DFT results

rSCAN gives a two-dimensional crystal of TiSnSe4 (strained -1% along both in-plane axes) a density of states N(E) averaged over approximately EF ± 0.2 eV of 0.173 states/eV per atom.
r²SCAN gives Ir4Cd (R-3m) ((0001) biaxial strain, ε = -1.5%) a density of states N(E) averaged over approximately EF ± 0.2 eV of 0.870 states/eV per atom, a strain energy Es of 14.12 meV/atom and an average in-plane stress (tensile positive) of -10.23 GPa.
PBE+D3(BJ) predicts that Zn2BiBr (R3m) has a density of states N(E) averaged over approximately EF ± 0.2 eV of 0.165 states/eV per atom.
r²SCAN gives IrAg3 (Pmm2) a density of states N(E) averaged over approximately EF ± 0.2 eV of 0.440 states/eV per atom, a spin polarization around the Fermi energy of -6.01 % and a largest on-site spin moment of 0.735 μB.
TPSS gives BiSb3Se2Te4 (Imm2) (at 0.5 GPa) a density of states N(E) averaged over approximately EF ± 0.2 eV of 0.571 states/eV per atom.
GGA-PBEsol gives FeIr2Ni (P-6m2) (remark: doubtful) a density of states N(E) averaged over approximately EF ± 0.2 eV of 1.070 states/eV per atom.
r2SCAN+D3(BJ) predicts that NbTiS4 (P-6m2) has a density of states N(E) averaged over approximately EF ± 0.2 eV of 0.473 states/eV per atom.
r²SCAN predicts that Sc2V2GeSi (P4mm) (+2% uniaxial deformation along [100]) has a density of states N(E) averaged over approximately EF ± 0.2 eV of 0.558 states/eV per atom, a spin polarization around the Fermi energy of 23.26 % and a largest on-site spin moment of 0.257 μB.
WC gives Hf4Ga3Al (Pmmm) a density of states N(E) averaged over approximately EF ± 0.2 eV of 0.700 states/eV per atom.
vdW-DF-cx gives BiSbGa2Te6 (Pm) (-1.5% uniaxial deformation along [010]) a density of states N(E) averaged over approximately EF ± 0.2 eV of 0.357 states/eV per atom.
GGA-PBE predicts that La2RuScO6 (I4/m) (fixed La2RuAlO6 cell) has a density of states N(E) averaged over approximately EF ± 0.2 eV of 0.384 states/eV per atom, a spin polarization around the Fermi energy of -93.12 % and a largest on-site spin moment of 0.795 μB.
GGA-PBEsol gives Ti2AlGaO6 (R3) ((0001) biaxial strain, ε = -1.5%) a density of states N(E) averaged over approximately EF ± 0.2 eV of 0.497 states/eV per atom, a spin polarization around the Fermi energy of 99.78 %, a largest on-site spin moment of 0.884 μB, a strain energy Es of 5.450 meV/atom and an average in-plane stress (tensile positive) of -5.719 GPa.
TPSS gives FeCo3 (Pmm2) ((001) biaxial strain, ε = +0.5%) a density of states N(E) averaged over approximately EF ± 0.2 eV of 1.070 states/eV per atom, a mean carrier speed at the Fermi energy of 2.327 10⁵ m/s, a spin polarization around the Fermi energy of -67.67 % and a largest on-site spin moment of 2.443 μB.
r²SCAN predicts that PbSiGe2 (P3m1) (-2.25% uniaxial deformation along [0001]) has a density of states N(E) averaged over approximately EF ± 0.2 eV of 0.086 states/eV per atom, a strain energy Es of 4.951 meV/atom and a uniaxial stress σ (positive in tension) of -2.710 GPa.
PBE+SOC predicts that PbTiO2Te (I4mm) (at 10 GPa) has a density of states N(E) averaged over approximately EF ± 0.2 eV of 0.298 states/eV per atom.
GGA-PBE predicts that Cu has a density of states N(E) averaged over approximately EF ± 0.2 eV of 0.308 states/eV per atom and a mean carrier speed at the Fermi energy of 10.77 10⁵ m/s.